AgB (P-3m1, no. 164) was studied in DFT-LDA (remark: doubtful: it includes the strain energy of another functional's geometry), where its E_form equals 0.5 eV/atom. Within HSE06 hybrid DFT, MgAl2Se4 (Fd-3m, no. 227) is found to have an E_form of -1.1 eV/atom. AgCuS (P63/mmc) was studied in HSE03 (remark: without LO-TO splitting), where its highest Γ-point phonon frequency equals 222 cm^-1. Within HSEsol+SOC, Cs3TeO4F (P-43m, no. 215) (under biaxial strain of +1.5% in the (111) plane) is found to have a computed energy gap of 4.9 eV. In4NPAs2 (I-4, no. 82) was studied in HSE06 hybrid DFT, where its computed energy gap equals 0.2 eV. Li2CdGeS2Te2 (Fmm2) was studied in HSE06 hybrid DFT, where its computed energy gap equals 1.3 eV. Within PET-OMAD-S (machine-learned potential), LaInAlGe2 (P3m1, no. 156) is found to have a lowest optical phonon frequency at Γ (imaginary shown as negative) of 75.43 cm^-1. Cs3RbNa2P2 (P3m1, no. 156) was studied in r2SCAN meta-GGA, where its lowest optical phonon frequency at Γ (imaginary shown as negative) equals 33.13 cm^-1. H2HgNCl (Pmma, no. 51) (uniaxial strain ε = -1% along [010]) was studied in GW (G0W0 from HSE06), where its computed energy gap equals 5.1 eV. Within GGA-PBEsol, SrLa (P4/nmm, no. 129) is found to have a lowest optical phonon frequency at Γ (imaginary shown as negative) of 50.99 cm^-1, a ρ_ab (phonon-limited, 300 K) of 64.09 micro-ohm cm, a c-axis electron-phonon resistivity at 300 K of 296.2 micro-ohm cm, a λ_e-ph of 0.633 and an electronic MFP λ_e (T = 300 K) of 2.487 nm. Mg3Hg2Se5 (R3m) was studied in HSE06 hybrid DFT, where its computed energy gap equals 1.3 eV. LaCdSi (Cmcm, no. 63) was studied in r²SCAN+rVV10, where its average volume per atom equals 25 Å^3/atom. Within GW (G0W0 from LDA), Cs3PS3 (R3m, no. 160) is found to have a computed energy gap of 3.8 eV. Within PET-OMat-S+D3(BJ) (machine-learned potential), N2SeS2O2 (C2/c, no. 15) (under 2 GPa) (remark: without LO-TO splitting) is found to have a highest Γ-point phonon frequency of 1114 cm^-1. CdHg3Te4 (R3m) was studied in r²SCAN+D3(BJ)-ATM, where its average volume per atom equals 35 Å^3/atom. Within rVV10, Sn2ReMoS8 (P3m1) (remark: doubtful: differences from other cells or methods may come from unequal k-meshes, smearings or other settings; without LO-TO splitting) is found to have a highest Γ-point phonon frequency of 398 cm^-1. Within PET-OMat-S (machine-learned potential), CoPS (Pmn21, no. 31) (uniaxial strain ε = -1% along [100]) is found to have a lowest optical phonon frequency at Γ (imaginary shown as negative) of 192.4 cm^-1. Within r2SCAN meta-GGA, LiNaMoSe4 (I-4, no. 82) is found to have an average volume per atom of 32 Å^3/atom. Zr2Ir (I4/mcm) was studied in GGA-PBEsol, where its D(E) averaged from about 0.2 eV below to about 0.2 eV above E_F equals 1.197 states/eV per atom. Cd2MnS3 (P63mc, no. 186) (+3% (11-20) biaxial strain, out-of-plane dimension fixed) was studied in PBE0 (remark: not the ground state), where its magnetization M equals 0.8 μB per atom. Fr2AgCl5 (P4/mmm, no. 123) was studied in HSE06 hybrid DFT (remark: doubtful: it relaxed to a cell whose proportions differ from the given one's by over 8%), where its average volume per atom equals 37 Å^3/atom. Within PET-OMAD-S+D3(BJ) (machine-learned potential), tetragonal SiS2 (I-42d, no. 122) (under biaxial strain of +1.6% in the (110) plane) is found to have an average κ_L at 300 K of 9.396 W/m-K, a κ_L perpendicular to c at 300 K of 8.005 W/m-K, a lattice thermal conductivity κ_L along c at 300 K of 12.18 W/m-K and a directionally averaged lattice thermal conductivity at 300 K without isotope scattering of 9.545 W/m-K. Zn5Hg3S8 (P3m1, no. 156) was studied in EV93, where its directionally averaged hole effective mass (harmonic mean) equals 0.592 m_e. As measured, HfSe2 (P-3m1) has a band gap of 1.13 eV (n-type). 1T-HfSe2 (P-3m1, no. 164) (uniaxial strain ε = -0.8% along [1-100]) was studied in HSE06+D3, where its computed energy gap equals 1.1 eV. Within PET-OMat-S (machine-learned potential), Cs2MnI5Br (I4mm, no. 107) is found to have a bulk modulus K of 7 GPa. Within r2SCAN meta-GGA, MgZn3Zr4Rh4 (I4mm) (-0.8% uniaxial strain along [001]) is found to have a ⟨ε_⊥⟩ of 0.265 %. Rb3LaI6 (C2/m, no. 12) was studied in optB88-vdW, where its E_form equals -1.9 eV/atom. HgZn4S5 (I-4, no. 82) (+1.6% (001) biaxial strain, out-of-plane dimension fixed) was studied in r2SCAN meta-GGA, where its mean distance to the closest neighbouring atom equals 2.382 Å, its minimum first-shell distance around Zn equals 2.359 Å and its maximum first-shell Zn–neighbour separation r_max equals 2.373 Å. Within GGA-PBEsol, Nb5Pt (Cmmm, no. 65) is found to have a bulk modulus K of 207 GPa. Within PET-OMat-S (machine-learned potential), Ni4MgIn5Sn2 (P-42m, no. 111) is found to have a bulk modulus K of 75 GPa. YPdP (P63/mmc, no. 194) (under biaxial strain of +1% in the (0001) plane) was studied in PET-OMat-S (machine-learned potential), where its lowest optical phonon frequency at Γ (imaginary shown as negative) equals 51.90 cm^-1. Within GGA-PBEsol, Nb2Cu (Fmmm, no. 69) is found to have a D(E) averaged from about 0.2 eV below to about 0.2 eV above E_F of 0.673 states/eV per atom and an average Fermi velocity of 4.837 10⁵ m/s.